* At$_{2}$Cl$_{2}$Cs$_{2}$Pb (I4/mmm), at 6 gigapascals: PBEsol (remark: doubtful: two programs disagree under PBEsol) ⟨ε$_{∞}$⟩ 5.247, n$_{∞}$ (orientational average) 2.291
* AlZn$_{3}$ (Pm$\bar{3}$m): LDA+SOC cell volume per atom 14.2 A^3/atom
* O$_{6}$SrTeZn$_{2}$ (R$\bar{3}$): PBEsol G$_{Hill}$ 45.09 GPa, VRH Young's modulus 117.8 GPa, elastic constant C$_{11}$ 218.5 GPa, elastic constant C$_{12}$ 99.78 GPa, elastic constant C$_{13}$ 52.27 GPa
* BBe$_{2}$F$_{2}$FrO$_{3}$ (R32), biaxially strained by -1% in the (0001) plane: HSE06 calculated energy gap 7.24 eV
* AlB$_{3}$PSb$_{3}$ (R3m): PBEsol min. optical phonon freq. at Γ (imag. as negative) 42.64 cm-1
* LiSiZr (P$\bar{6}$m2): PBEsol min. optical phonon freq. at Γ (imag. as negative) 175.5 cm-1
* Zr4C2SbP (P-6m2): PBEsol (remark: without LO-TO splitting) highest phonon wavenumber at q = 0 (without LO–TO splitting) 529 cm-1
* LuTi2Ga4 (I4/mmm): HSE12+SOC cell volume per atom 17.2 A^3/atom
* AlInN$_{4}$Sc$_{2}$ (C2/m), uniaxial strain ε = -2.4% along [100]: B1WC calculated energy gap 2.67 eV
* AsGePZn (R3m), at 1 gigapascals: optB86b-vdW cell volume per atom 21.4 A^3/atom
* Ge$_{3}$In$_{4}$P$_{4}$Si (Cm): r2SCAN heat of formation -0.20 eV/atom
* Cd$_{2}$HgSe$_{3}$ (Cc), biaxially strained by -1.5% in the (001) plane: TPSS calculated energy gap 0.20 eV
* Cu$_{4}$InPd (F$\bar{4}$3m): r2SCAN intrinsic resistivity at 300 K 14.9 μΩ-cm
* Cd$_{2}$HgSSe$_{2}$ (P3m1): PBEsol elastic constant C$_{44}$ 13.29 GPa, VRH Poisson's ratio 0.371, aggregate compressional wave velocity V$_{P}$ 3.456 km/s, S-wave velocity of the polycrystalline material 1.567 km/s, elastic-constant Debye temperature T$_{D}$ 174.9 K
* Fe$_{2}$MnPt (R$\bar{3}$m): PBEsol+DMFT (remark: not the ground state) long-time d-shell moment in the paramagnet (maximum over sites) 3.398 μB, maximum instantaneous local moment of a d shell 3.607 μB
* AlBaNbO$_{6}$Sr (F$\bar{4}$3m): vdW-DF3-opt1 incompressibility 177 GPa